Calculated properties

With HSE06 hybrid DFT, we obtain for orthorhombic HfSnO$_4$ [Cmmm] a calculated smallest direct gap of 4.171 eV, a shear modulus (Hill average) of 107.0 GPa, a Young's modulus (Hill average) of 276.3 GPa, a Poisson's ratio (Hill average) of 0.292, a longitudinal speed of sound in a polycrystal of 6.672 km/s and a transverse speed of sound in a polycrystal of 3.618 km/s.
Calculations on orthorhombic AgSbSe [Pnma] (uniaxially strained by +1.6% along [001], zero transverse strain) with B3LYP (remark: doubtful: the run may have ended in a false, metastable or unconverged electronic or spin state) yield a calculated smallest direct gap of 0.268 eV.
With r2SCAN+D4, we obtain for monoclinic Cs$_2$UO$_2$Cl$_4$ (caesium uranyl chloride) [C2/m] (+1.5% biaxial strain parallel to (001)) a calculated smallest direct gap of 2.572 eV.
Calculations on orthorhombic RbScGaF$_7$ [Amm2] ([001] axis strained uniaxially by -1.2%) with DFT (PBEsol) yield a calculated smallest direct gap of 4.904 eV.